{"compound": "second transition state in the aqueous cleavage of the Si-Ge bond of Si(GeH3)(OH)2-GeH3 (a cluster model of SiGe) by HF with HCl", "system": "3 further explicit waters, etchant at 1 mol/L, its parts already together, associative path; at this point: 2 H transfers", "method": "ωB97M-V/SMD//B3LYP-D4", "WBI of the Si–Ge bond to the leaving group": 0.90, "central Si atomic charge (IAO) [e]": 1.20, "partial charge on the leaving germanium from intrinsic atomic orbital analysis [e]": 0.15}
{"compound": "second intermediate in the aqueous oxidation of the Si-Ge bond of SiH(OH)2-GeH3 (a cluster model of SiGe) by H2O2 with HCl", "system": "3 further explicit waters, etchant at 1 mol/L, its parts already together, multistep oxidation; at this point: adduct", "method": "ωB97M-V/SMD//B3LYP-D4", "WBI of the Si–Ge bond to the leaving group": 0.90, "central Si atomic charge (IAO) [e]": 1.24, "partial charge on the leaving germanium from intrinsic atomic orbital analysis [e]": 0.16}